Compound  Space group  System  Functional  Remark  Result
ordered HgS₀.₇₅Se₀.₂₅  P4̄m2  -  N12  -  polycrystalline shear modulus in the Voigt-Reuss-Hill approximation 16.31 GPa; Young's modulus (Voigt–Reuss–Hill average) 44.38 GPa; elastic stiffness coefficient c11 81.14 GPa; elastic stiffness coefficient c12 30.75 GPa; elastic stiffness coefficient c13 47.08 GPa; elastic stiffness coefficient c33 64.55 GPa
MnRhGa  Pnma  -  SevenNet-l3i5 (machine-learned potential)  not the ground state  polycrystalline shear modulus in the Voigt-Reuss-Hill approximation 26.62 GPa; Young's modulus (Voigt–Reuss–Hill average) 74.39 GPa; Poisson's ratio (Voigt–Reuss–Hill average) 0.397; vL (polycrystal) 4.181 km s⁻¹; transverse acoustic velocity vT in polycrystalline form 1.728 km s⁻¹; Debye characteristic temperature from elastic data 240.8 K
La4AlGa3O12  P-1  -  DFT (r2SCAN)  -  polycrystalline shear modulus in the Voigt-Reuss-Hill approximation 90.57 GPa; Young's modulus (Voigt–Reuss–Hill average) 233.5 GPa; Poisson's ratio (Voigt–Reuss–Hill average) 0.289; vL (polycrystal) 6.578 km s⁻¹; transverse acoustic velocity vT in polycrystalline form 3.582 km s⁻¹
Hg₅SSeTe₃  R3m  -  PET-OMAD-S (machine-learned potential)  -  polycrystalline shear modulus in the Voigt-Reuss-Hill approximation 12.20 GPa; Young's modulus (Voigt–Reuss–Hill average) 33.50 GPa; elastic stiffness coefficient c11 65.32 GPa; elastic stiffness coefficient c12 34.12 GPa; elastic stiffness coefficient c13 31.20 GPa; elastic stiffness coefficient c33 73.90 GPa
CuAl₄MnSe₈  R3m  -  PET-OMat-S (machine-learned potential)  -  polycrystalline shear modulus in the Voigt-Reuss-Hill approximation 28.59 GPa; Young's modulus (Voigt–Reuss–Hill average) 75.44 GPa; elastic stiffness coefficient c11 115.9 GPa; elastic stiffness coefficient c12 50.84 GPa; elastic stiffness coefficient c13 41.25 GPa; elastic stiffness coefficient c33 127.3 GPa
SrEu4Mg  P4/mmm  -  MACE-MPA-0 (machine-learned potential)  -  polycrystalline shear modulus in the Voigt-Reuss-Hill approximation 10.55 GPa; Young's modulus (Voigt–Reuss–Hill average) 25.59 GPa; elastic stiffness coefficient c11 31.63 GPa; elastic stiffness coefficient c12 4.10 GPa; elastic stiffness coefficient c13 11.90 GPa; elastic stiffness coefficient c33 16.90 GPa
Fe₃IrN  Pm3̄m  -  PET-OMat-S (machine-learned potential)  -  polycrystalline shear modulus in the Voigt-Reuss-Hill approximation 63.56 GPa; Young's modulus (Voigt–Reuss–Hill average) 168.5 GPa; elastic stiffness coefficient c11 267.2 GPa; elastic stiffness coefficient c12 107.9 GPa; elastic stiffness coefficient c44 54.62 GPa; Poisson's ratio (Voigt–Reuss–Hill average) 0.326
Ni₉GaGe₂  I4/mmm  I4/mmm site ordering, fraction of unlike pairs = 67%  SevenNet-l3i5 (machine-learned potential)  -  polycrystalline shear modulus in the Voigt-Reuss-Hill approximation 69.32 GPa; Young's modulus (Voigt–Reuss–Hill average) 185.3 GPa; highest zone-center phonon frequency of the computed cell 296.1 cm⁻¹; ΔE relative to the P4/mmm configuration -1.085 meV atom⁻¹; Poisson's ratio (Voigt–Reuss–Hill average) 0.336; vL (polycrystal) 5.573 km s⁻¹
InGa₃Al₄N₂As₆  Cm  -  SevenNet-0 (machine-learned potential)  -  polycrystalline shear modulus in the Voigt-Reuss-Hill approximation 22.85 GPa; Young's modulus (Voigt–Reuss–Hill average) 60.52 GPa; Poisson's ratio (Voigt–Reuss–Hill average) 0.324; vL (polycrystal) 4.541 km s⁻¹; transverse acoustic velocity vT in polycrystalline form 2.316 km s⁻¹; Debye characteristic temperature from elastic data 275.1 K
ordered Mg₀.₅Zn₀.₅Se  P6̄m2  -  PET-MAD-S 1.6+D3(BJ) (machine-learned potential)  -  polycrystalline shear modulus in the Voigt-Reuss-Hill approximation 20.60 GPa; Young's modulus (Voigt–Reuss–Hill average) 55.35 GPa; elastic stiffness coefficient c11 91.45 GPa; elastic stiffness coefficient c12 66.30 GPa; elastic stiffness coefficient c13 36.29 GPa; elastic stiffness coefficient c33 79.12 GPa
Ti₈Fe₃Ag  P4/mmm  -  PET-OMat-S (machine-learned potential)  -  polycrystalline shear modulus in the Voigt-Reuss-Hill approximation 60.65 GPa; Young's modulus (Voigt–Reuss–Hill average) 158.0 GPa; elastic stiffness coefficient c11 259.0 GPa; elastic stiffness coefficient c12 59.78 GPa; elastic stiffness coefficient c13 91.62 GPa; elastic stiffness coefficient c33 196.9 GPa
Ga₆AsSb₅  Pmm2  -  PET-OMat-S (machine-learned potential)  -  polycrystalline shear modulus in the Voigt-Reuss-Hill approximation 29.44 GPa; Young's modulus (Voigt–Reuss–Hill average) 72.69 GPa; Poisson's ratio (Voigt–Reuss–Hill average) 0.235; HV (empirical estimate) 4.445 GPa; vL (polycrystal) 4.013 km s⁻¹; transverse acoustic velocity vT in polycrystalline form 2.363 km s⁻¹